- Os2TiSi (space group Fm-3m): GGA-PBE density 13.77 g/cm³, energy above competing phases -19 meV/atom, cohesive energy 7.27 eV/atom, states at Fermi level 0.04 per eV per atom
- BaNiZnP$_{4}$ (space group I-4m2): r²SCAN highest vibration at Γ, without the longitudinal shift 458 cm⁻¹, lowest optical vibration 64 cm⁻¹, frequency of Ba in step with its own copies 71 cm⁻¹
- Zr$_{3}$Tc$_{3}$Si$_{2}$B (space group P-62m): r²SCAN density 7.69 g/cm³, cohesive energy 6.52 eV/atom, states at Fermi level 0.555 per eV per atom
- CsLuF4 (space group Cmcm): r²SCAN+rVV10 volume 20.8 Å³/atom